Simulation summary

Within DFT (r2SCAN), LuCu5S4 (P2/c) is found to have an enthalpy of formation of -0.72 eV atom⁻¹.